Simulation summary

m-HfO2, N_O-Sn_Hf pair, charge +2, spin 1/2, on the O site with 3 Hf at a mean 2.08 Å, about C1 symmetry, nucleus: O with 3 Hf at 2.05 to 2.11 Å, 2.71 Å from the atom with the most spin by HSE06 → isotropic ¹⁷O hyperfine coupling a -8.70 MHz, axial ¹⁷O hyperfine coupling b (A∥ = a + 2b) -4.74 MHz, quadrupole coupling eQVzz/h of ¹⁷O -0.91 MHz, field-gradient asymmetry η 0.50, net spin on the atom (in its Voronoi cell) 0.026 electrons, net s spin on the atom (in its PAW sphere) 0.001 electrons
alpha-Al2O3, Y_Al-V_O pair, charge +1, spin 1/2, about C1 symmetry, nucleus: O with 4 Al at 1.87 to 1.96 Å, 3.29 Å from the atom with the most spin by DD-PBE0 on HSE06 geometries → isotropic ¹⁷O hyperfine coupling a -31.9 MHz, axial ¹⁷O hyperfine coupling b (A∥ = a + 2b) -5.98 MHz, quadrupole coupling eQVzz/h of ¹⁷O 2.22 MHz, net spin on the atom (in its Voronoi cell) 0.051 electrons